Simulation summary

crystal & functional & shortest interatomic distance to Ag at the top of the lowest hopping barrier [Å] & z_TS − z_top(clean) for the lowest-barrier hop [Å] & net atomic charge from Bader analysis at the saddle of the easiest hop [e] & absolute Hirshfeld spin moment of the adatom at the saddle point of the easiest hop [Bohr magnetons] \\
\hline
O_1 on Ag(100) & r²SCAN+rVV10 & 2.03 & 1.34 & -0.90 & 0.00 \\